Calculated properties

formula, system, theory, remark, result
amorphous In-Ga-Zn oxide (In:Ga:Zn = 2:3:1), "O atom (bonded to 2 Ga; 3.41 Å from the defect) at interstitial H (charge -1; as a hydroxyl; nearest metals Ga at 2.5 Å, In at 2.7 Å, In at 2.8 Å, In at 3.0 Å and Ga at 3.0 Å)", LAK on r2SCAN geometries, "such values missed their lab check; a learned potential made the glass; it may ionize in a larger cell; metals trap two of the electrons, and in HSE06 such forms are almost never as stable as charge +1", quadrupole coupling C_Q of ¹⁷O -5.35 MHz
clean Cu(111), "N atom (bonded to 3 C and Al) of intact adsorbed AlH3(NEtMe2), coverage 1.14 per nm²", r2SCAN ΔSCF on r2SCAN+rVV10 geometries, "its lab check passed, but had no case like this; at best metastable, as a reacted form is lower; the hole is probably overscreened in this small cell", "core-level N 1s binding energy (from the Fermi level, calibrated to one measured line) 401.23 eV"